DFT results

ZnTiBr6 (R-3) | PET-MAD-S 1.6 (machine-learned potential) | atomic volume: 26.4 Å3/atom
NbRu2IrO8 (Cmm2) | PET-OMat-S (machine-learned potential) | atomic volume: 11.2 Å3/atom